Simulation summary

According to PBEsol on r²SCAN+rVV10 geometries, a ferroelectric Pca2_1 Hf0.5Zr0.5O2(001) film sandwiched between W(110) electrodes under short-circuit conditions (8 cation layers, chemically ordered alloy, body-centered cubic W strained into lattice match with the film, sharp-interface monodomain model, P relative to Fm-3m fluorite, top-interface O excess of 1/2 per terminating cation, polarized from bottom to top) (remark: not checked against measurements; includes any change in the interface's reconstruction) has a formation energy of the O-rich interface from the stoichiometric one, referenced to O2 at 0 K without correction of -4.01 eV per O added.